| compound | space group | case | functional | remark | defect formation energy [eV] |
|---|---|---|---|---|---|
| monoclinic ordered In0.5Ga0.5As0.25Sb0.75 | Pm | point defect As_i⁰, relative to the pure elements, supercell of 32 atoms | PBEsol | doubtful | 1.33 |